Calculated properties

We ran GGA-PBEsol on a neutral vacancy on the Cu sublattice (next to 10 Cu and 2 Ni) in NiCu3 (space group Cmmm) (32-atom cell) and found that its N(E) within ~0.4 eV of E_F is 0.573 states/eV per atom. We ran GGA-PBE on TaNb3AsP3 (space group Pmm2) (remark: doubtful: the average over energy may be far from the value at the Fermi level itself, and can even change the other way) and found that its N(E) within ~0.4 eV of E_F is 0.262 states/eV per atom. We ran optB88-vdW on a neutral Se self-interstitial in copper(II) selenide (space group P4/nmm) (32-atom cell) and found that its N(E) within ~0.4 eV of E_F is 0.593 states/eV per atom. When the neutral O interstitial in Nb4WCN4 (space group P3m1) (40-atom cell) is calculated with r²SCAN, the N(E) within ~0.4 eV of E_F is 0.212 states/eV per atom. We ran GGA-PBEsol on HfZr3CN3 (space group R3m) and found that its N(E) within ~0.4 eV of E_F is 0.266 states/eV per atom. We ran r²SCAN on a Cu atom occupying a Ni lattice site in lutetium nickel borocarbide (space group I4/mmm) (25% Cu) (remark: doubtful: the average over energy may be far from the value at the Fermi level itself, and can even change the other way) and found that its N(E) within ~0.4 eV of E_F is 0.435 states/eV per atom. We ran rev-vdW-DF2 on Cu3Au-type HfRh3 and found that its N(E) within ~0.4 eV of E_F is 0.931 states/eV per atom. When KNaGa3 (space group I4/mmm) is calculated with r²SCAN, the N(E) within ~0.4 eV of E_F is 0.133 states/eV per atom and the ω_max(Γ) of the simulation cell is 307.2 cm^-1. When Zn substituting for Sn (site 2 of 2) in AgCu2Sn (space group Pmm2) (12.5% Zn) is calculated with GGA-PBEsol, the N(E) within ~0.4 eV of E_F is 0.274 states/eV per atom. We ran rSCAN on a Sc atom occupying a Ti lattice site (site 2 of 3) in Ti3Nb3Al2C4 (space group P3m1) (16.7% Sc) and found that its N(E) within ~0.4 eV of E_F is 0.296 states/eV per atom. When Ni2Pt6GeSi3 (space group Pm) is calculated with GGA-PBEsol, the N(E) within ~0.4 eV of E_F is 0.283 states/eV per atom. When SrPtSi (space group P213) is calculated with GGA-PBEsol, the N(E) within ~0.4 eV of E_F is 0.251 states/eV per atom. We ran rSCAN on B2 ScRu (space group Pm-3m) (remark: doubtful) and found that its N(E) within ~0.4 eV of E_F is 0.774 states/eV per atom. When a neutral vacancy on the As sublattice (4-fold site) in CsCd4As3 (space group R-3m) (32-atom cell) is calculated with r²SCAN, the N(E) within ~0.4 eV of E_F is 0.091 states/eV per atom. When a nanosheet of HfSeTe is calculated with GGA-PBEsol, the N(E) within ~0.4 eV of E_F is 0.225 states/eV per atom. When CsOs2O6 (space group I4_1/amd) is calculated with PBE+rVV10L, the N(E) within ~0.4 eV of E_F is 0.606 states/eV per atom. We ran r²SCAN on a P atom occupying an O lattice site in pyrite iridium oxide (12.5% P) (remark: doubtful) and found that its N(E) within ~0.4 eV of E_F is 0.461 states/eV per atom. We ran LAK on platinum (space group Fm-3m) and found that its N(E) within ~0.4 eV of E_F is 1.492 states/eV per atom. When a Bi atom occupying a Se lattice site in a sheet of SnPtS2Se2 (12.5% Bi) is calculated with GGA-PBEsol (remark: doubtful), the N(E) within ~0.4 eV of E_F is 0.197 states/eV per atom. When Al substituting for Pb in Mg2Pb (space group Fm-3m) (12.5% Al) is calculated with r²SCAN, the N(E) within ~0.4 eV of E_F is 0.139 states/eV per atom. We ran GGA-PBE on TaNbN2 (space group P-6) (remark: doubtful) and found that its N(E) within ~0.4 eV of E_F is 0.131 states/eV per atom. When an O atom occupying a N lattice site in WMoN2 (space group P6_3/mmc) (1 in 16) is calculated with DFT-LDA, the N(E) within ~0.4 eV of E_F is 0.408 states/eV per atom. We ran r²SCAN on a Cl atom occupying a Se lattice site (site 6 of 6) in SnPt3S2Se6 (space group P3m1) (16.7% Cl) (remark: doubtful) and found that its N(E) within ~0.4 eV of E_F is 0.300 states/eV per atom. When a neutral N-on-C antisite (site 1 of 2) in Ti4C3N (space group R-3m) (32-atom cell) is calculated with GGA-PBE, the N(E) within ~0.4 eV of E_F is 0.252 states/eV per atom.